First-principles data

At the PET-MAD-S 1.6 (machine-learned potential) level, trigonal F6 Ge1 K1 Rb1 in P312, No. 149 shows an elastic constant C44 of 9.93 GPa, a Poisson's ratio (Hill average) of 0.311, a longitudinal speed of sound in a polycrystal of 3.253 km/s, a transverse speed of sound in a polycrystal of 1.705 km/s and an elastic Debye temperature of 212.1 K. According to PBEsol+DMFT, tetragonal Co11 Ni1 Ru2 Zn2 in I4/mmm, No. 139 (-2% biaxial strain in the (001) plane) has a largest lasting moment of a d shell in the paramagnet of 0.671 μB, a largest instantaneous moment of a d shell of 1.535 μB and a mass enhancement of the quasiparticles of 1.848. According to DFT-r2SCAN, monoclinic K2Se5 (potassium pentaselenide) in C2/m, No. 12 (at 2 GPa) has a hole mass (harmonic mean over directions) of 0.390 m_e. According to evGW0@r2SCAN, orthorhombic Se1 Te1 Zr1 in I212121, No. 24 (-0.5% uniaxial strain along [010]) has a computed smallest direct gap of 2.680 eV and a median energy of the optical transitions of 5.125 eV. At the DFT-r2SCAN level, RuAl2 in Fddd (+1% biaxial strain in the (001) plane) shows an energy relative to the unstrained cell of 3.210 meV/atom and a mean in-plane stress, positive in tension of 3.652 GPa. At the r2SCAN+rVV10 level, trigonal Mo1 Se2 Te4 V2 in P3m1, No. 156 shows a density of 6.421 g/cm³, a mean distance to the nearest neighbour of 2.647 Å, a lattice constant a of 3.493 Å, a lattice constant c of 21.20 Å and a mean distance from the V site to its 6 nearest neighbours of 2.682 Å. At the HSE12s level, cubic NpS (neptunium monosulfide) in Fm-3m, No. 225 (+1.6% biaxial strain in the (001) plane) shows a computed band gap of 0.0 eV. According to optB86b-vdW, cubic Ge1 Li1 Lu1 Pd1 in F-43m, No. 216 has a hole mass (harmonic mean over directions) of 0.214 m_e, a shear modulus (Hill average) of 40.91 GPa, a Young's modulus (Hill average) of 107.6 GPa, an elastic constant C11 of 125.2 GPa and an elastic constant C12 of 82.77 GPa. According to PBEsol+D3(BJ), orthorhombic Al4 Ba1 S8 Sr1 in C222, No. 21 (remark: doubtful: it includes the strain energy of another functional's geometry) has an energy of formation of -1.6 eV/atom. According to MACE-MPA-0 (machine-learned potential), orthorhombic Fe1 Nb1 Ni1 in Pma2, No. 28 has an energy of formation of -0.2 eV/atom. According to SevenNet-0 (machine-learned potential), SbGaCl6 in R-3 has an elastic constant C44 of 19.45 GPa, a Poisson's ratio (Hill average) of 0.142, a longitudinal speed of sound in a polycrystal of 3.362 km/s, a transverse speed of sound in a polycrystal of 2.171 km/s and an elastic Debye temperature of 237.3 K. According to DFT-PBEsol, TbPtAs in F-43m has a lowest optical phonon at the zone centre (negative if imaginary) of 122.5 cm⁻¹. According to DFT-PBEsol, hexagonal Ga1 In1 N2 Sc4 in P-6m2, No. 187 (remark: without LO-TO splitting) has a top optical phonon of 469 cm-1. At the SevenNet-l3i5 (machine-learned potential) level, Mg4Bi3SbO14 in C2/m shows a volume of 13 Å³/atom. At the r2SCANh level, Ga3BAs4 in Cm shows a computed smallest direct gap of 1.158 eV. At the DFT-PBEsol level, orthorhombic Co1 Pt6 W1 in Fmmm, No. 69 (on the lattice of WCoNi6) shows a computed band gap of 0.0 eV. At the Stillinger-Weber (force field) level, Cd5ZnS2Te4 in P3m1 shows an elastic constant C44 of 22.93 GPa, a Poisson's ratio (Hill average) of 0.288, a longitudinal speed of sound in a polycrystal of 3.825 km/s, a transverse speed of sound in a polycrystal of 2.087 km/s and an elastic Debye temperature of 223.5 K. At the DFT-PBEsol level, Pb2HfNbO6 in P4/mmm shows an energy of formation of -2.3 eV/atom. At the HSE06+BSE level, rhombohedral Al2 Ba1 Bi2 O7 in R32, No. 155 (-1% uniaxial strain along [0001]) shows a binding energy of the lowest direct exciton of 0.746 eV, an energy of the lowest bright exciton of 3.903 eV and a refractive index at 589 nm with excitons of 2.028. According to DFT-HSE06, rhombohedral As1 B1 Ga1 P1 in R3m, No. 160 (-1.2% biaxial strain in the (0001) plane) has a lattice constant a of 3.567 Å, a lattice constant c of 18.00 Å, a density of 4.682 g/cm³, a mean distance to the nearest neighbour of 2.084 Å, a shortest distance from P to its first shell of neighbours of 1.954 Å and a longest distance from P to its first shell of neighbours of 1.954 Å. According to DFT-r2SCAN, Fe7Co2Al3 in Immm (Immm order with 67% unlike pairs) has a net moment of 1.7 μB/atom. At the PET-OMAD-S (machine-learned potential) level, CaLaAuCd in F-43m shows a longitudinal speed of sound in a polycrystal of 3.302 km/s, a transverse speed of sound in a polycrystal of 1.681 km/s and an elastic Debye temperature of 189.2 K. At the DFT-HSE06 level, rhombohedral Bi1 Cr1 Te2 in R-3m, No. 166 (at 1.5 GPa) shows a density of states within about 0.4 eV of the Fermi level of 0.228 states/eV per atom and a largest spin moment on one atom of 3.166 μB. At the DFT-PBEsol level, orthorhombic tridymite (SiO2) in C2221 (+0.8% biaxial strain in the (010) plane) shows a computed band gap of 5.6 eV. When unstrained SiO2 (amorphous, fused silica) is measured, the band gap is 9.0 eV (298 K).